* a free-standing (100) film of 8 cation layers cut from tetragonal (P42/nmc) Hf0.5Zr0.5O2, indexed on a 3.6 × 3.6 × 5.2 Å cell, Hf and Zr in alternate planes, with 3 HF taken up on each face per 37 Å² cell: r2SCAN+rVV10 (remark: not checked against measurements; it may have no barrier to the lower form; only metastable) in-plane surface stress τ in the direction of the 5.18 Å cell vector (positive in tension) -1.84 N/m, in-plane surface stress normal to the 5.18 Å lattice vector (positive = tensile) -2.22 N/m, absolute in-plane shear surface stress parallel to the 5.18 Å cell edge 0.62 N/m